Calculated properties

[DFT (PBEsol)] PdAu₄Al(010) surface [Amm2], d_slab = 6.0 Å: surface formation energy = 1.37 J/m²
[hybrid DFT (HSE06)] NiCu₈ [I4/mmm]: calculated electronic band gap = 0.00 eV
[DFT (r2SCAN)] ZrNi2Si2 [P4/nmm], (100) surface, 5.7 Å film: work function = 4.55 eV
[PET-OMat-S (machine-learned potential)] CoPtNi2SiGe [Imm2]: ΔEf = -0.37 eV per atom
[PET-MAD-S 1.6+D3(BJ) (machine-learned potential)] ordered Hg₀.₂₅Zn₀.₇₅S₀.₇₅Se₀.₂₅(112̄0) surface [R3m], d_slab = 9.8 Å: surface formation energy = 0.51 J/m²
[DFT (LDA)] CrTa₂NbC₄ [R3m]: electronic density of states near the Fermi level (within about 0.4 eV) = 0.453 states/eV per atom, spin polarisation of the electronic states near the Fermi level = 19.32 %, max. atomic spin moment ms = 1.783 Bohr magnetons
[hybrid DFT (HSE06)] Rh₅Pt₂(100) surface [I4/mmm], d_slab = 5.4 Å (remark: doubtful: the cells may differ in a second way, such as a distortion that only some of them made, so their differences needn't come from the stated change): work function = 5.15 eV
[DFT (r2SCAN)] PdAu2Sn6, (100) film, about 10 Å thick (on the ordered crystal's own axes), with In for the outermost Sn: electronic density of states near the Fermi level (within about 0.2 eV) = 0.327 states/eV per atom